Co3Pd4 intermetallic [I4/mmm, tetragonal] by r²SCAN => highest magnetic moment on any atom 2.26 μ_B, saturation magnetic polarisation Js 0.91 T, abs((N_↑ − N_↓)/(N_↑ + N_↓)) at EF 72 %, energy change from FM to the most stable non-FM ordering 12 meV per magnetic atom
cubic Laves phase Fe2Hf by r²SCAN => highest magnetic moment on any atom 2.45 μ_B, saturation magnetic polarisation Js 0.99 T, abs((N_↑ − N_↓)/(N_↑ + N_↓)) at EF 3 %, energy change from FM to the most stable non-FM ordering 173 meV per magnetic atom [measured: saturation moment per atom = 0.973 μB (MgCu2 type)]
Cr8Sc7LuTe8O48 [P-1, triclinic] by r2SCAN+U => highest magnetic moment on any atom 2.41 μ_B, saturation magnetic polarisation Js 0.00 T, energy change from FM to the most stable non-FM ordering -6 meV per magnetic atom
Mn4Rh3Ga2 [P-1] by r²SCAN => highest magnetic moment on any atom 3.82 μ_B, saturation magnetic polarisation Js 0.00 T, abs((N_↑ − N_↓)/(N_↑ + N_↓)) at EF 0.00 %, energy change from FM to the most stable non-FM ordering -200 meV per magnetic atom
Fe3Pt4Cu intermetallic [P4/mmm, tetragonal] by r²SCAN => highest magnetic moment on any atom 3.31 μ_B, saturation magnetic polarisation Js 1.15 T, abs((N_↑ − N_↓)/(N_↑ + N_↓)) at EF 50 %, energy change from FM to the most stable non-FM ordering 6 meV per magnetic atom
MoMn3B4 [Pm] by r²SCAN => highest magnetic moment on any atom 2.61 μ_B, saturation magnetic polarisation Js 1.20 T, abs((N_↑ − N_↓)/(N_↑ + N_↓)) at EF 30 %, energy change from FM to the most stable non-FM ordering 53 meV per magnetic atom
Ba7PbW16O48 (barium lead tungsten oxide) [C2/m, monoclinic] by r2SCAN+U (remark: the magnetic order is undecided) => highest magnetic moment on any atom 0.46 μ_B, saturation magnetic polarisation Js 0.17 T, energy change from FM to the most stable non-FM ordering 0.0 meV per magnetic atom
Na2Ir2O7 (sodium iridium oxide) [Imma, orthorhombic] by r²SCAN => highest magnetic moment on any atom 0.74 μ_B, saturation magnetic polarisation Js 0.01 T, abs((N_↑ − N_↓)/(N_↑ + N_↓)) at EF 39 %, energy change from FM to the most stable non-FM ordering 36 meV per magnetic atom